{"compound": "CuInO2", "space_group": "R3m, no. 160", "system": "(11-20)-oriented surface, film thickness 3.5 Å", "method": "PBE", "surface energy [J/m2]": 0.52}
{"compound": "AsFeS", "space_group": "P21/c, no. 14", "system": "(010)-oriented surface, film thickness 5.6 Å", "method": "PBEsol", "remark": "doubtful", "surface energy [J/m2]": 1.45}
{"compound": "beta-MnNi", "system": "(110)-oriented surface, film thickness 8.1 Å", "method": "PBEsol", "surface energy [J/m2]": 2.04}
{"compound": "LaP2Ru2", "space_group": "I4/mmm, no. 139", "system": "(101)-oriented surface, film thickness 7.5 Å", "method": "r²SCAN+rVV10", "remark": "doubtful: it includes the strain energy of another functional's geometry", "surface energy [J/m2]": 1.82}